DFT results

According to r²SCAN, Ca2Au3Sb in Fmmm has a position of the reflectivity dip of 420 nm and a minimum reflectance of the dip of 39 %.

At the r²SCAN level, Ga2 In1 La3 in P4/mmm shows a position of the reflectivity dip of 630 nm and a minimum reflectance of the dip of 58 %.

According to r²SCAN, Cu6 Ga1 Si1 in Pmm2 has a position of the reflectivity dip of 520 nm and a minimum reflectance of the dip of 33 %.

According to r²SCAN, Ge2 Mo1 Pt2 Si1 in Pmc2₁ has a position of the reflectivity dip of 550 nm and a minimum reflectance of the dip of 45 %.

At the r²SCAN level, Au3 Cd1 Mg2 Y3 in Amm2 shows a position of the reflectivity dip of 740 nm and a minimum reflectance of the dip of 55 %.

According to r²SCAN, Sr2AgSi2 in C2/m has a position of the reflectivity dip of 580 nm and a minimum reflectance of the dip of 36 %.

According to r²SCAN, Sr2ZnSbO6 in I4/m has a position of the reflectivity dip of 540 nm and a minimum reflectance of the dip of 2 %.

According to r²SCAN, NiRh4 in Immm has a position of the reflectivity dip of 410 nm and a minimum reflectance of the dip of 73 %.

At the r²SCAN level, Pt5 Sc6 Sn1 in P2/m shows a position of the reflectivity dip of 440 nm and a minimum reflectance of the dip of 28 %.

According to r²SCAN, Si1 Zr3 in I4/mmm has a position of the reflectivity dip of 450 nm and a minimum reflectance of the dip of 48 %.

According to r²SCAN, Zr2Rh5Pt in Pbam has a position of the reflectivity dip of 580 nm and a minimum reflectance of the dip of 43 %.

At the r²SCAN level, Ir2 Pd1 Zr3 in Cmmm shows a position of the reflectivity dip of 430 nm and a minimum reflectance of the dip of 37 %.

According to r²SCAN, SrMgPt2Al2 in P-3m1 has a position of the reflectivity dip of 450 nm and a minimum reflectance of the dip of 32 %.

According to r²SCAN, Hf1 Pd1 Zr1 in I4mm has a position of the reflectivity dip of 450 nm and a minimum reflectance of the dip of 55 %.

At the r²SCAN level, Pd1 Rh1 Zn1 Zr1 in F4̄3m shows a position of the reflectivity dip of 600 nm and a minimum reflectance of the dip of 38 %.

According to r²SCAN, Ag2 Cu9 La1 in R3̄m has a position of the reflectivity dip of 460 nm and a minimum reflectance of the dip of 54 %.

At the r²SCAN level, Ni4 Sn1 Zn3 in I4/mmm shows a position of the reflectivity dip of 410 nm and a minimum reflectance of the dip of 32 %.

According to r²SCAN, C2 Sc1 V1 in P6₃/mmc has a position of the reflectivity dip of 420 nm and a minimum reflectance of the dip of 34 %.

At the r²SCAN level, Be8 Ru3 Ti1 in P3m1 shows a position of the reflectivity dip of 730 nm and a minimum reflectance of the dip of 54 %.

According to r²SCAN, spinel CuCo₂Se₄ in Fd3̄m has a position of the reflectivity dip of 410 nm and a minimum reflectance of the dip of 40 %.

According to r²SCAN, Ca1 Mo6 Se8 in R3̄ has a position of the reflectivity dip of 460 nm and a minimum reflectance of the dip of 37 %.

At the r²SCAN level, Au4 Ge1 In1 Sb2 in Fmmm shows a position of the reflectivity dip of 670 nm and a minimum reflectance of the dip of 76 %.

According to r²SCAN, Au1 C2 Nb4 Sn1 in P6̄m2 has a position of the reflectivity dip of 530 nm and a minimum reflectance of the dip of 47 %.

According to r²SCAN, BaGe3 in I4/mmm has a position of the reflectivity dip of 440 nm and a minimum reflectance of the dip of 52 %.

At the r²SCAN level, HfVN in P4/nmm shows a position of the reflectivity dip of 540 nm and a minimum reflectance of the dip of 40 %.

According to r²SCAN, Ir1 La1 Sn5 in P4/mmm has a position of the reflectivity dip of 620 nm and a minimum reflectance of the dip of 59 %.

According to r²SCAN, Al1 Cu1 Ni1 Zn1 in P4mm has a position of the reflectivity dip of 530 nm and a minimum reflectance of the dip of 38 %.

At the r²SCAN level, Ba1 Ca2 Pt2 in I4/mmm shows a position of the reflectivity dip of 510 nm and a minimum reflectance of the dip of 30 %.

According to r²SCAN, InZr5S8 in C2/m has a position of the reflectivity dip of 580 nm and a minimum reflectance of the dip of 19 %.

At the r²SCAN level, Pd4 Y1 Zn8 in I4/mmm shows a position of the reflectivity dip of 400 nm and a minimum reflectance of the dip of 40 %.

At the r²SCAN level, Ag1 Bi3 O6 in Cmc2₁ shows a position of the reflectivity dip of 550 nm and a minimum reflectance of the dip of 16 %.

At the r²SCAN level, Ba2 Cu1 Ge4 Pt3 in P4̄m2 shows a position of the reflectivity dip of 740 nm and a minimum reflectance of the dip of 57 %.